Simulation summary

DFT (PBEsol) gives BaGaAlSe4 (P4/nbm) a single-crystal elastic constant C44 of 15.65 GPa, a highest zone-center phonon frequency of the computed cell of 388.6 cm⁻¹, a Poisson's ratio (Hill) of 0.268, a polycrystalline longitudinal sound velocity of 3.364 km s⁻¹, a shear sound speed (polycrystalline) of 1.893 km s⁻¹ and a Debye temperature from elastic constants of 206.4 K.